Simulation summary

An O atom (neighbours Zn at 1.94 Å (which has 4 O), In at 2.09 Å (5 O), Zn at 2.10 Å (4 O), In at 2.23 Å (5 O); 2.66 Å from the defect) at interstitial H (charge 0; as H on metal; nearest metals Zn at 1.8 Å, Ga at 3.1 Å, Zn at 3.2 Å, In at 3.2 Å and In at 3.3 Å) in low-density non-crystalline InGaZnO<sub>4</sub> (mass density 5.24 g/cm³) was studied in HSE06 on r2SCAN geometries (remark: a learned potential made the glass; this form is never the stable one in HSE06), where its net s spin on the atom (in its PAW sphere) equals 0.002 electrons and its net p spin on the atom (in its PAW sphere) equals 0.043 electrons. Within HSE06 on r2SCAN geometries, a Ga atom (neighbours O at 1.84, 1.84, 1.85 and 1.85 Å; nearest metal Ga at 3.00 Å; 4.59 Å from the defect) at an O vacancy (charge +1; the missing O was bonded to 3 Ga; nearest metals Ga at 1.7 Å, Ga at 1.8 Å, Ga at 2.1 Å, Ga at 3.1 Å and Ga at 3.1 Å) in amorphous Ga<sub>2</sub>O<sub>3</sub> (remark: a learned potential made the glass; this form is never the stable one in HSE06) is found to have a net s spin on the atom (in its PAW sphere) of 0.006 electrons, a net p spin on the atom (in its PAW sphere) of 0.004 electrons and a net d spin on the atom (in its PAW sphere) of 0.001 electrons. Within LAK on r2SCAN geometries, an In atom (neighbours O at 2.09, 2.14, 2.18, 2.19, 2.28 and 2.35 Å; nearest metal Ga at 3.02 Å; 5.27 Å from the defect) at an O vacancy (charge +1; the missing O was bonded to 3 In; nearest metals In at 2.0 Å, In at 2.1 Å, In at 2.5 Å, Ga at 3.4 Å and In at 3.4 Å) in amorphous In-Ga oxide (In:Ga = 1:1) (remark: a learned potential made the glass; this form is never the stable one in HSE06) is found to have a net s spin on the atom (in its PAW sphere) of 0.001 electrons, a net p spin on the atom (in its PAW sphere) of 0.000 electrons and a net d spin on the atom (in its PAW sphere) of 0.000 electrons. Within DFT-r2SCAN, a Ga atom (neighbours O at 1.89, 1.93 and 2.00 Å; nearest metal Zn at 3.09 Å; 2.67 Å from the defect) with the most spin in its sphere at an O vacancy holding one H (charge 0; as H on metal; the missing O was bonded to 1 Ga and 3 Zn; nearest metals Zn at 1.7 Å, Zn at 1.9 Å, Zn at 2.3 Å, Ga at 2.7 Å and Zn at 3.3 Å) in amorphous Ga-Zn oxide (Ga:Zn = 1:2) (remark: a learned potential made the glass; this form is never the stable one in HSE06) is found to have a net s spin on the atom (in its PAW sphere) of 0.115 electrons, a net p spin on the atom (in its PAW sphere) of 0.060 electrons and a net d spin on the atom (in its PAW sphere) of 0.011 electrons. A Ga atom (neighbours O at 1.80, 1.83, 1.88 and 1.90 Å; nearest metal Ga at 3.06 Å; 4.47 Å from the defect) at an O vacancy (charge +1; the missing O was bonded to 3 Ga; nearest metals Ga at 1.7 Å, Ga at 1.7 Å, Ga at 1.9 Å, Ga at 3.2 Å and Zn at 3.3 Å) in a-Ga-Zn-O (cation ratio Ga:Zn = 5:1) was studied in HSE06 on r2SCAN geometries (remark: a learned potential made the glass; this form is never the stable one in HSE06), where its net s spin on the atom (in its PAW sphere) equals 0.009 electrons, its net p spin on the atom (in its PAW sphere) equals 0.011 electrons and its net d spin on the atom (in its PAW sphere) equals 0.002 electrons. Within DFT-r2SCAN, a Zn atom (neighbours O at 1.84, 1.89 and 2.01 Å; nearest metal Zn at 2.82 Å; 2.4 Å from the defect) at an O vacancy (charge +1; the missing O was bonded to 1 In and 3 Zn; nearest metals In at 1.7 Å, Zn at 2.2 Å, Zn at 2.4 Å, Zn at 2.9 Å and Zn at 3.3 Å) in a-In-Zn-O (cation ratio In:Zn = 1:1) (remark: a learned potential made the glass; it may ionize in a larger cell; this form is never the stable one in HSE06) is found to have a net s spin on the atom (in its PAW sphere) of 0.002 electrons, a net p spin on the atom (in its PAW sphere) of 0.014 electrons and a net d spin on the atom (in its PAW sphere) of 0.017 electrons. Within DFT-r2SCAN, a Ga atom (neighbours O at 1.79, 1.83 and 1.88 Å; nearest metal Ga at 2.85 Å; 1.74 Å from the defect) at an O vacancy (charge +1; the missing O was bonded to 2 Ga; nearest metals Ga at 1.7 Å, Ga at 1.9 Å, Ga at 2.6 Å, In at 3.3 Å and In at 3.6 Å) in a-In-Ga-O (cation ratio In:Ga = 1:2) (remark: a learned potential made the glass; this form is never the stable one in HSE06) is found to have a net s spin on the atom (in its PAW sphere) of 0.036 electrons, a net p spin on the atom (in its PAW sphere) of 0.073 electrons and a net d spin on the atom (in its PAW sphere) of 0.016 electrons. A Ga atom (neighbours O at 1.85, 1.87, 1.96 and 2.24 Å; nearest metal Ga at 2.89 Å; 1.81 Å from the defect) with the most spin in its sphere at an O vacancy (charge +1; the missing O was bonded to 2 Ga and 1 Zn; nearest metals Ga at 1.8 Å, Ga at 1.9 Å, Zn at 2.6 Å, Ga at 3.5 Å and Ga at 3.8 Å) in a-Ga-Zn-O (cation ratio Ga:Zn = 1:1) was studied in HSE06 on r2SCAN geometries (remark: a learned potential made the glass; this form is never the stable one in HSE06), where its net s spin on the atom (in its PAW sphere) equals 0.066 electrons, its net p spin on the atom (in its PAW sphere) equals 0.084 electrons and its net d spin on the atom (in its PAW sphere) equals 0.009 electrons. Within LAK on r2SCAN geometries, an In atom (neighbours O at 2.13, 2.14, 2.15, 2.18, 2.25 and 2.33 Å; nearest metal In at 3.22 Å; 5.32 Å from the defect) at an O vacancy (charge +1; the missing O was bonded to 1 Ga and 2 Zn; nearest metals Ga at 1.8 Å, Zn at 2.0 Å, Zn at 2.8 Å, Zn at 3.0 Å and Zn at 3.3 Å) in amorphous mixed oxide of indium, gallium and zinc in the atomic proportions 2:1:1 (remark: a learned potential made the glass; this form is never the stable one in HSE06) is found to have a net s spin on the atom (in its PAW sphere) of 0.003 electrons, a net p spin on the atom (in its PAW sphere) of 0.003 electrons and a net d spin on the atom (in its PAW sphere) of 0.002 electrons. An In atom (neighbours O at 2.05, 2.13, 2.20 and 2.23 Å; nearest metal Zn at 2.82 Å; 2.13 Å from the defect) with the most spin in its sphere at an O vacancy holding one H (charge 0; as H on metal; the missing O was bonded to 2 In and 1 Zn; nearest metals Zn at 1.8 Å, In at 2.1 Å, In at 2.4 Å, Zn at 2.9 Å and Ga at 3.6 Å) in amorphous mixed oxide of indium, gallium and zinc in the atomic proportions 2:1:2 was studied in HSE06 on r2SCAN geometries (remark: a learned potential made the glass; this form is never the stable one in HSE06), where its net s spin on the atom (in its PAW sphere) equals 0.116 electrons, its net p spin on the atom (in its PAW sphere) equals 0.086 electrons and its net d spin on the atom (in its PAW sphere) equals 0.011 electrons. Within HSE06 on r2SCAN geometries, an O atom (neighbours Ga at 1.85 Å (which has 3 O), Ga at 1.93 Å (4 O), Ga at 2.04 Å (5 O); 2.67 Å from the defect) at an O vacancy (charge +1; the missing O was bonded to 3 Ga; nearest metals Ga at 1.7 Å, Ga at 1.8 Å, Ga at 2.3 Å, Ga at 2.7 Å and Ga at 3.4 Å) in a-In-Ga-O (cation ratio In:Ga = 1:5) (remark: a learned potential made the glass; the structure isn't a minimum in HSE06; this form is never the stable one in HSE06) is found to have a net s spin on the atom (in its PAW sphere) of 0.007 electrons and a net p spin on the atom (in its PAW sphere) of 0.074 electrons. An H atom (neighbours Ga at 1.78 Å (which has 5 O); nearest O at 2.40 and 2.46 Å) with the most spin in its sphere at interstitial H (charge 0; as H on metal; nearest metals Ga at 1.8 Å, Ga at 2.5 Å, Zn at 2.7 Å, Zn at 3.1 Å and Zn at 3.3 Å) in amorphous mixed oxide of indium, gallium and zinc in the atomic proportions 1:3:6 was studied in LAK on r2SCAN geometries (remark: a learned potential made the glass; this form is never the stable one in HSE06), where its net s spin on the atom (in its PAW sphere) equals 0.229 electrons. An O atom (neighbours Ga at 1.90 Å (which has 3 O), Ga at 1.91 Å (4 O), Ga at 1.97 Å (4 O); 2.18 Å from the defect) at an O vacancy (charge +1; the missing O was bonded to 3 Ga; nearest metals Ga at 1.9 Å, Ga at 1.9 Å, Ga at 2.1 Å, Ga at 3.5 Å and Ga at 3.6 Å) in amorphous mixed oxide of indium, gallium and zinc in the atomic proportions 1:3:2 was studied in HSE06 on r2SCAN geometries (remark: a learned potential made the glass; this form is never the stable one in HSE06), where its net s spin on the atom (in its PAW sphere) equals 0.010 electrons and its net p spin on the atom (in its PAW sphere) equals 0.045 electrons. Within HSE06 on r2SCAN geometries, an O atom (neighbours Zn at 1.95 Å (which has 3 O), In at 2.17 Å (6 O), In at 2.20 Å (6 O), In at 2.23 Å (6 O); 2.58 Å from the defect) at interstitial H (charge 0; as H on metal; nearest metals Zn at 1.7 Å, Zn at 1.8 Å, Zn at 3.0 Å, In at 3.6 Å and In at 3.7 Å) in amorphous In-Ga-Zn oxide (In:Ga:Zn = 3:1:2) (remark: a learned potential made the glass; the structure isn't a minimum in HSE06; this form is never the stable one in HSE06) is found to have a net s spin on the atom (in its PAW sphere) of 0.003 electrons and a net p spin on the atom (in its PAW sphere) of 0.108 electrons. Within DFT-r2SCAN, an O atom (neighbours Zn at 1.97 Å (which has 4 O), In at 2.15 Å (6 O), In at 2.17 Å (6 O); H at 2.26 Å; 2.26 Å from the defect) at interstitial H (charge 0; as H on metal; nearest metals Zn at 1.7 Å, In at 2.5 Å, Zn at 3.1 Å, In at 3.1 Å and In at 3.3 Å) in amorphous mixed oxide of indium, gallium and zinc in the atomic proportions 5:1:6 (remark: a learned potential made the glass; the structure isn't a minimum in HSE06; this form is never the stable one in HSE06) is found to have a net s spin on the atom (in its PAW sphere) of 0.007 electrons and a net p spin on the atom (in its PAW sphere) of 0.205 electrons. A Ga atom (neighbours O at 1.83, 1.88, 1.89 and 2.00 Å; nearest metal Ga at 2.93 Å; 2.23 Å from the defect) at an O vacancy (charge +1; the missing O was bonded to 1 In and 2 Ga; nearest metals Ga at 1.7 Å, Ga at 2.2 Å, In at 2.5 Å, Ga at 3.1 Å and Ga at 3.4 Å) in amorphous mixed oxide of indium, gallium and zinc in the atomic proportions 1:4:1 was studied in LAK on r2SCAN geometries (remark: a learned potential made the glass; this form is never the stable one in HSE06), where its net s spin on the atom (in its PAW sphere) equals 0.003 electrons, its net p spin on the atom (in its PAW sphere) equals 0.008 electrons and its net d spin on the atom (in its PAW sphere) equals 0.004 electrons.